Within PBEsol, Mg at the coincidence interface of Cu(111) with Ta-terminated WC-type TaN(0001) (one solute atom per 0.66 nm², matched at 4:3 surface cells, rotated by 30°, TaN strained by -0.6% and -0.6%) (remark: the same calculation in r2SCAN missed its lab check; an idealized interface, with no sites tried inside the TaN; the conductor would break within itself first) is found to have a Rice-Wang change in the work of separation per solute atom (negative if embrittling) (solute on the TaN fracture surface) of -0.57 eV.
SiCl2CH3(ads) on TiSi(210) (Si-term., b < c < a) was studied in rev-vdW-DF2 (remark: this method missed its lab check), where its formation energy (against CH4(g), SiH4(g), HCl(g) and H2(g)) equals -2.96 eV.